DFT (LDA) predicts that spinel Co₂CuSe₄ has a formation energy per atom of -0.38 eV per atom.
DFT-PBE gives SiSn (Pmma) an atomic volume of 27.7 Å³/atom.